First-principles data

- gaseous La(OAc)2, name: bis(acetato)lanthanum: ωB97M-V//ωB97X-D3(BJ) (remark: not checked against measurements) adiabatic electron affinity (AEA) 0.38 eV
- MoO2Cl2* → MoO2Cl* + Cl* on I-precovered, Si-terminated Mo3Si(110) (5.9 I/nm²), 1.35 nm² surface supercell: RPBE//rev-vdW-DF2 (remark: the barrier may be far too high, as the path may not begin at the reactant's lowest pose; the layer rearranges into a higher form than its reference, and a lower one may exist; the reactant is unbound in this method, so this means little) forward activation barrier from the adsorbed reactant 1.37 eV
- non-crystalline In–Ga–Zn oxide with [In]:[Ga]:[Zn] = 1:3:2, O atom (neighbours Ga at 1.87 Å (which has 4 O), Ga at 1.88 Å (4 O), In at 2.16 Å (5 O); 2.72 Å from the defect) at an O vacancy (charge +2; the missing O was bonded to 2 In and 1 Ga; nearest metals In at 2.2 Å, Ga at 2.8 Å, In at 3.0 Å, Zn at 3.2 Å and Ga at 3.3 Å): LAK on r2SCAN geometries (remark: such values missed their lab check; a learned potential made the glass) C_Q (e²qQ/h) of ¹⁷O 6.21 MHz, ηQ 0.18
- rutile tin dioxide (P42/mnm), substitutional Sc impurity at the Sn site, charge 0, spin 1/2, about Cs symmetry, nucleus: Sn with 6 O at 2.00 to 2.16 Å, 2.16 Å from the atom with the most spin: HSE (remark: the isotropic part lacks core polarization) A(¹¹⁹Sn) principal value (smallest in magnitude) 111 MHz, intermediate-magnitude principal value of the ¹¹⁹Sn hyperfine tensor 115 MHz, largest-magnitude principal value of the ¹¹⁹Sn hyperfine tensor 127 MHz
- H substituting for one Ti atom 2.2 Å below the (100) surface of TiN, H in a side position in the vacancy, including vacancy formation: RPBE on rescaled rev-vdW-DF2 geometries (remark: the same calculation in rev-vdW-DF2 missed its lab check on pure metals) ΔE_sub for H replacing Ti, gas-phase ½ H2 and solid Ti references 2.87 eV
- splitting of Ir(CH2CHCH2)(CO)3* into Ir(CO)3* and CH2CHCH2* on the (111) face of iridium with preadsorbed oxygen at 7.4 × 10¹⁴ cm⁻², 1.61 nm² surface supercell: harmonic transition-state theory on rev-vdW-DF2 (remark: this method missed its lab check on clean surfaces' barriers; the barrier may be far too high, as the path may not begin at the reactant's lowest pose; a lower path, on which other bonds change too, may exist; may be too fast, as any rise to the separated fragments isn't counted) common logarithm of the reaction probability per surface collision from the gas phase at 300 °C, layer blocking not included -0.4
- non-crystalline In–Ga–Zn oxide with [In]:[Ga]:[Zn] = 4:2:3, O atom (bonded to 2 In, 1 Ga and 1 Zn; 3.28 Å from the defect) at interstitial H (charge +1; as a hydroxyl; nearest metals In at 2.6 Å, In at 2.7 Å, In at 2.8 Å, In at 2.9 Å and Ga at 3.1 Å): HSE06 on r2SCAN geometries (remark: such values missed their lab check; a learned potential made the glass) C_Q (e²qQ/h) of ¹⁷O 1.43 MHz
- OH-terminated α-Al2O3(0001) with a bridging-OH coverage of 15.3 per nm², reaction O-H* + FeCp2 → O-Fe(C5H5)* + CpH (first ligand exchange), surface cell area 1.37 nm²: r2SCAN+rVV10 change in zero-point energy on adsorption, before reaction 0.02 eV, change in the reaction energy on including ZPE, for separated reactants going to separated products -0.11 eV
- loss of one H atom from adsorbed CH3CH2CH2 to the Hf/N-terminated HfN(100) surface, leaving CH3CHCH2* and H*: rev-vdW-DF2 (remark: not checked against measurements) energy change of the surface reaction, each species adsorbed on its own 0.34 eV
- initially bare Pd(111), after adsorbing 22.9 O per nm², reaction H2O(g) → O(surface) + H2(g), 0.79 nm² cell: r2SCAN+rVV10 (remark: this method missed its lab check; a rebuilt layer, which a real surface needn't reach; its electronic state is in doubt; r2SCAN+rVV10's magnetism here may be an artefact) integral reaction energy at this coverage, averaged from zero coverage 1.65 eV
- cadmium telluride, substitutional Na impurity at the Cd site: r2SCAN+rVV10 no. of unpaired e⁻ (charge 0) 1, no. of unpaired e⁻ (charge -1) 0.0
- monoclinic HfO2 (P21/c), Ba on Hf's site next to interstitial H, net spin 1 μB at charge -2 and 0 μB at charge -3: HSE06 + one-dimensional multiphonon theory (remark: one charge is never the lowest (negative U); such values missed their lab check badly, and real capture can be far faster) direct nonradiative multiphonon electron capture cross section at room temperature, initial charge state -2 1.4e-20 cm², direct nonradiative multiphonon electron capture cross section at T = 150 K, initial charge state -2 1.6e-22 cm², direct nonradiative multiphonon electron capture cross section at T = 450 K, initial charge state -2 1.5e-19 cm², direct multiphonon rate coefficient for electron capture at room temperature into the defect with initial charge q = -2 1.3e-13 cm³/s, Ea of the electron capture cross section around 300 K, defect initially in charge state -2 0.16 eV
- cubic strontium titanate (Pm-3m), substitutional K impurity at the Ti site: HSE (remark: this charge state isn't settled) closest potassium–oxygen distance, charge state -1 2.31 Å, Δr(K) from the lattice site, q = -1 0.69 Å, closest potassium–oxygen distance, charge state -3 2.26 Å, Δr(K) from the lattice site, q = -3 0.01 Å
- bare Si(100), with buckled dimers (p(2×2)), band of the Si-O stretch of O bonded to Mo and Si (one mode per cell) at the reacting site after the step MoO2Cl2 → MoO2Cl* + Cl*, 1.2 nm² cell: rev-vdW-DF2 (remark: the product may have lower forms) average length of the stretching bonds 1.698 Å
- extra aluminum atom in a borosilicate glass with four B to 15 Si atoms, q = +1, mean over supercells: r²SCAN (remark: the glass is a bond-switching model) Q_Bader(Al) at the saddle point of the migration path 1.85 e, strain energy of the glass at the transition state of migration 5.26 eV
- HfS2 (P-3m1) with Cl on 2.08% of the S sites (6.2×10²⁰ cm⁻³), bulk layered crystal, periodic array of neutral dopants, at the undoped r2SCAN+rVV10 lattice, no spin-orbit coupling: HSE06 on r2SCAN+rVV10 geometries (remark: this method missed its lab check) theoretical electron-induced band gap change in the pristine host (jellium model, equal carrier density) -0.010 eV, optical effective mass m*_opt of the dopant-free host with as many extra electrons and a uniform neutralizing background 0.653 mₑ, unscreened free-carrier plasma energy of the undoped crystal with as many electrons and a uniform neutralising background 1.14 eV